Calculated properties

The etch step *Hf + *OH + HF(g) → *Hf-F + H2O(g) (HF turning OH into H2O) on hydroxylated m-HfO2(-111) with 2.3 terminal and 2.3 bridging OH plus 2.3 H2O per nm² (A = 1.31 nm² per surface cell) was studied in transition-state theory on ωB97M-V//r²SCAN+rVV10 (remark: not checked against measurements; the products lie above the transition state), where its log10 k_ads→TS (s⁻¹) at 25 °C, adsorbed state as reactant equals 11.0, its log10 k_ads→TS (s⁻¹) at 250 °C, adsorbed state as reactant equals 11.6 and its log10 k_ads→TS (s⁻¹) at 600 °C, adsorbed state as reactant equals 11.9. The etch step (*O)SiF3 + HF(g) + H2O(g) → *OH + H2O(g) + SiF4(g) (HF breaking the last Si-O back bond, with H2O as the proton's relay; once the site has reacted with 2 HF) on a-SiO2 surface, OH coverage 4.1 nm⁻² (one Si at the site coordinated before the step to F at 1.57, 1.57 and 1.57 Å and O at 1.59 Å, 1.45 nm² simulation cell) was studied in transition-state theory on r²SCAN+rVV10 (remark: this method missed its lab check on barriers; one patch of a glass that a learned potential made; one site of one small amorphous model; the products lie above the transition state; the surface is metastable, as it has a lower form), where its log10 k_ads→TS (s⁻¹) at 25 °C, adsorbed state as reactant equals 3.3, its log10 k_ads→TS (s⁻¹) at 250 °C, adsorbed state as reactant equals 7.4 and its log10 k_ads→TS (s⁻¹) at 600 °C, adsorbed state as reactant equals 9.6. The reaction Cl* + H* → HCl(g) (recombinative desorption) at the two atoms of one dimer (Si-Cl and Si-H) on Si(001)-2×1:H (otherwise fully H-covered) at −1.5% in-plane strain (lateral cell area of 2.29 nm²) was studied in transition-state theory on ωB97M-V//r²SCAN+rVV10 (remark: r2SCAN+rVV10 missed its lab check on barriers; the products lie above the transition state; the saddle may be that of another motion), where its lg(k/s⁻¹) at 400 °C equals -6.5, its lg(k/s⁻¹) at 600 °C equals -1.6, its lg(k/s⁻¹) at 800 °C equals 1.5 and its lg(k/s⁻¹) at 1000 °C equals 3.6. The reaction Ge-H* + WF6 → Ge-WF5* + HF (ligand exchange on a hydrogen-ended surface) on H-saturated Ge(100)-(2×1) dimer surface, one H per dimer atom (lateral cell area of 1.28 nm²) was studied in transition-state theory on rev-vdW-DF2//r²SCAN+rVV10 (remark: not checked against measurements), where its log10 k_ads→TS (k in s⁻¹) at 300 °C equals -1.5 and its log10 k_ads→TS (k in s⁻¹) at 400 °C equals 0.5. Within transition-state theory on ωB97M-V//r²SCAN+rVV10 with a CCSD(T) cluster correction, the reaction N-H* + SiH2(NHtBu)2 → N-SiH2(NHtBu)* + tBuNH2 (first ligand exchange) on β-Si3N4(0001) with 6.0 NH2 and 6.0 NH per nm² (1.50 nm² cell) (remark: r2SCAN+rVV10 missed its lab check on barriers) is found to have a log10 k_ads→TS (k in s⁻¹) at 100 °C of -7.9, a log10 k_ads→TS (k in s⁻¹) at 200 °C of -3.6, a log10 k_ads→TS (k in s⁻¹) at 300 °C of -0.9 and a log10 k_ads→TS (k in s⁻¹) at 400 °C of 1.1. The etch step *MoBr + *Br → MoBr2(g) (the Mo is an adatom, and takes Br from the terrace) on Mo(110) with 3.6×10¹⁴ Br/cm² on its terrace (A = 1.12 nm² per surface cell) was studied in transition-state theory on rev-vdW-DF2//r²SCAN+rVV10 (remark: not checked against measurements; the products lie above the transition state), where its log10[k(25 °C)/s⁻¹] for crossing the barrier equals 8.9, its log10[k(250 °C)/s⁻¹] for crossing the barrier equals 10.5 and its log10[k(600 °C)/s⁻¹] for crossing the barrier equals 11.3. The etch step *Cu + *Cl → CuCl(g) (the Cu is an adatom, and takes Cl from the terrace) on Cu(111) with 1.1×10¹⁴ Cl/cm² on its terrace (A = 0.88 nm² per surface cell) was studied in transition-state theory on RPBE//r²SCAN+rVV10 (remark: not checked against measurements; a higher saddle may lie on the way; the products lie above the transition state), where its log10[k(25 °C)/s⁻¹] for crossing the barrier equals 11.0, its log10[k(250 °C)/s⁻¹] for crossing the barrier equals 11.6 and its log10[k(600 °C)/s⁻¹] for crossing the barrier equals 11.9. The reaction Mg (adatom) + Ga (top layer) → Mg (top layer) + Ga (adatom) (an adatom's exchange into the top layer) on adsorbate-free GaSb(110) (lateral cell area of 1.58 nm²) was studied in transition-state theory on rev-vdW-DF2//r²SCAN+rVV10 (remark: not checked against measurements), where its lg(k/s⁻¹) at 400 °C equals 8.0, its lg(k/s⁻¹) at 550 °C equals 8.9 and its lg(k/s⁻¹) at 700 °C equals 9.5. The reaction H* + H* → H2(g) (recombinative desorption) at the two atoms of one dimer (Si-H and Si-H) on otherwise clean Si0.5Ge0.5(001)-2×1 (2.46 nm² cell) was studied in transition-state theory on rev-vdW-DF2//r²SCAN+rVV10 (remark: r2SCAN+rVV10 missed its lab check on barriers; one random arrangement of the alloy), where its lg(k/s⁻¹) at 400 °C equals -3.1, its lg(k/s⁻¹) at 600 °C equals 0.7, its lg(k/s⁻¹) at 800 °C equals 3.1 and its lg(k/s⁻¹) at 1000 °C equals 4.8. Within transition-state theory on r²SCAN+rVV10, the reaction Mg (adatom) + Ga (top layer) → Mg (top layer) + Ga (adatom) (an adatom's exchange into the top layer) on adsorbate-free GaN(10-10) (lateral cell area of 1.32 nm²) (remark: not checked against measurements) is found to have a lg(k/s⁻¹) at 700 °C of 9.3, a lg(k/s⁻¹) at 900 °C of 9.9 and a lg(k/s⁻¹) at 1100 °C of 10.3. The reaction O-H* + O-W(NtBu)2(NMe2)* → (O)2W(NtBu)2* + HNMe2 (later ligand exchange; following O-H* + W(NtBu)2(NMe2)2 → O-W(NtBu)2(NMe2)* + HNMe2; the grafted W is bonded to one O and one OH of the surface) on amorphous InGaZnO4 with 6.9 OH per nm² (1.16 nm² cell) was studied in transition-state theory on HSE06-D3(BJ)//r²SCAN+rVV10 (remark: r2SCAN+rVV10 missed its lab check on barriers; one patch of a glass that a learned potential made), where its lg(k/s⁻¹) at 100 °C equals -1.2, its lg(k/s⁻¹) at 200 °C equals 1.8, its lg(k/s⁻¹) at 300 °C equals 3.7 and its lg(k/s⁻¹) at 400 °C equals 5.0. The etch step *NbOCl2 + *Cl → NbOCl3(g) (the Nb is an adatom, and takes Cl from the terrace) on Nb(110) with 4.9×10¹⁴ Cl/cm² on its terrace (A = 1.23 nm² per surface cell) was studied in transition-state theory on r²SCAN+rVV10 (remark: not checked against measurements; the initial surface has a lower form; the products lie above the transition state), where its log10[k(25 °C)/s⁻¹] for crossing the barrier equals 9.9, its log10[k(250 °C)/s⁻¹] for crossing the barrier equals 11.1 and its log10[k(600 °C)/s⁻¹] for crossing the barrier equals 11.7. Within transition-state theory on ωB97M-V//r²SCAN+rVV10, the reaction Zn (adatom) + Ga (top layer) → Zn (top layer) + Ga (adatom) (an adatom's exchange into the top layer) on adsorbate-free GaN(11-20) (lateral cell area of 1.14 nm²) (remark: not checked against measurements) is found to have a lg(k/s⁻¹) at 700 °C of 3.3, a lg(k/s⁻¹) at 900 °C of 5.0 and a lg(k/s⁻¹) at 1100 °C of 6.2. Within transition-state theory on rev-vdW-DF2//r²SCAN+rVV10, the reaction O-H* + HfCl4 → O-HfCl3* + HCl (first ligand exchange) on hydroxylated monoclinic ZrO2(-111), with 2.3 terminal OH, 2.3 bridging OH and 2.3 H2O per nm² (lateral cell size 1.33 nm²) (remark: r2SCAN+rVV10 missed its lab check on barriers; a higher saddle may lie on the way; a lower path may exist; other bonds change too) is found to have a log10 surface reaction rate constant (s⁻¹, from the adsorbed state, 100 °C) of -4.2, a log10 surface reaction rate constant (s⁻¹, from the adsorbed state, 200 °C) of -0.5, a log10 surface reaction rate constant (s⁻¹, from the adsorbed state, 300 °C) of 1.8 and a log10 surface reaction rate constant (s⁻¹, from the adsorbed state, 400 °C) of 3.5. Within transition-state theory on RPBE//r²SCAN+rVV10, the reaction O-H* + InMe3 → O-InMe2* + CH4 (first ligand exchange) on hydroxylated wurtzite ZnO(0001), with 5.6 bridging OH per nm² (1.08 nm² cell) (remark: r2SCAN+rVV10 missed its lab check on barriers; the polar slab has an unscreened field) is found to have a log10 k_ads→TS (k in s⁻¹) at 100 °C of 6.1 and a log10 k_ads→TS (k in s⁻¹) at 200 °C of 7.6. Within transition-state theory on RPBE//r²SCAN+rVV10, the reaction H* + H* → H2(g) (recombinative desorption) at two top atoms that surface each other across a trough (Al-H and N-H) on otherwise uncovered (10-10) surface of AlN (lateral cell area of 1.23 nm²) (remark: r2SCAN+rVV10 missed its lab check on barriers; the products lie above the transition state) is found to have a lg(k/s⁻¹) at 1100 °C of 9.1, a lg(k/s⁻¹) at 1350 °C of 9.7 and a lg(k/s⁻¹) at 1600 °C of 10.2. The etch step (*N)(*O)2Si(NH2) + HF(g) + H2O(g) → (*N)(*O)2SiF + H2O(g) + NH3(g) (HF replacing NH2, with H2O as the proton's relay) on amorphous Si2N2O with 1.7 NH2, 3.4 OH and 3.4 NH per nm² (at the Si that starts bonded to O at 1.63, O at 1.64, N at 1.71 and N at 1.72 Å, whose 1.71 Å bond breaks, 1.18 nm² cell) was studied in transition-state theory on r²SCAN+rVV10 (remark: this method missed its lab check on barriers; its edge-sharing tetrahedra may be unusually reactive; one patch of a glass that a learned potential made; one site of one small amorphous model; the products lie above the transition state; the surface is metastable, as it has a lower form), where its log10 of the elementary-step rate constant in s⁻¹ from the adsorbed state at T = 25 °C equals 5.3, its log10 of the elementary-step rate constant in s⁻¹ from the adsorbed state at T = 250 °C equals 8.2 and its log10 of the elementary-step rate constant in s⁻¹ from the adsorbed state at T = 600 °C equals 9.6. The etch step *AlCl2 + *Cl → AlCl3(g) (the Al is an adatom, and takes Cl from the terrace) on Al(111) with 5.4×10¹⁴ Cl/cm² on its terrace (A = 1.10 nm² per surface cell) was studied in transition-state theory on rev-vdW-DF2//r²SCAN+rVV10 (remark: not checked against measurements; the products lie above the transition state), where its log10[k(25 °C)/s⁻¹] for crossing the barrier equals 10.6, its log10[k(250 °C)/s⁻¹] for crossing the barrier equals 11.4 and its log10[k(600 °C)/s⁻¹] for crossing the barrier equals 11.8. Within transition-state theory on r²SCAN+rVV10, the reaction O-H* + CoCp2 → O-Co(C5H5)* + CpH (first ligand exchange) on hydroxylated α-Al2O3(0001) with 15.3 bridging OH/nm² (lateral cell area of 1.37 nm²) (remark: this method missed its lab check on barriers; a higher saddle may lie on the way; a lower path may exist; a spin crossing wasn't calculated; its electronic state is in doubt; the path was followed in a higher electronic state) is found to have a log10 k_ads→TS (k in s⁻¹) at 100 °C of -18.1, a log10 k_ads→TS (k in s⁻¹) at 200 °C of -11.6, a log10 k_ads→TS (k in s⁻¹) at 300 °C of -7.4 and a log10 k_ads→TS (k in s⁻¹) at 400 °C of -4.4. Within transition-state theory on HSE06-D3(BJ)//r²SCAN+rVV10, the reaction N (adatom) + Ge (top layer) → N (top layer) + Ge (adatom) (an adatom's exchange into the top layer) on adsorbate-free Ge-terminated Si(001) surface with 2×1 periodicity (lateral cell area of 2.36 nm²) (remark: not checked against measurements) is found to have a lg(k/s⁻¹) at 400 °C of 9.9, a lg(k/s⁻¹) at 600 °C of 10.5, a lg(k/s⁻¹) at 800 °C of 10.9 and a lg(k/s⁻¹) at 1000 °C of 11.1. The reaction HfCl4 → HfCl3* + Cl* (dissociative adsorption) on monolayer h-BN (lateral cell size 1.35 nm²) was studied in transition-state theory on HSE06-D3(BJ)//r²SCAN+rVV10 (remark: r2SCAN+rVV10 missed its lab check on barriers; the saddle may be that of another motion), where its log10 surface reaction rate constant (s⁻¹, from the adsorbed state, 300 °C) equals -12.7 and its log10 surface reaction rate constant (s⁻¹, from the adsorbed state, 400 °C) equals -9.1. Within transition-state theory on RPBE//r²SCAN+rVV10, the reaction H* + H* → H2(g) (recombinative desorption) at neighbouring atoms of two dimers in one row (Si-H and Si-H) on otherwise clean pseudomorphic Si0.25Ge0.75(001)-2×1 on Si (−3.0% in-plane strain) (lateral cell area of 2.36 nm²) (remark: r2SCAN+rVV10 missed its lab check on barriers; a state with two lone dangling bonds may have a lower, spin-polarized form; one random arrangement of the alloy) is found to have a lg(k/s⁻¹) at 300 °C of -1.6, a lg(k/s⁻¹) at 400 °C of 0.6 and a lg(k/s⁻¹) at 500 °C of 2.3.